Calculated properties

When ReMoTa2S8 [Cm, No. 8] ((100) plane strained biaxially by +2.4%) is calculated with r2SCAN+D3(BJ), the strain energy is 17.04 meV/atom and the direction-averaged in-plane stress σip (positive for tension) is 6.176 GPa.
We ran PBE on Au3NiHf [Pnma, No. 62] and found that its net spin moment is 0.00 μB/atom.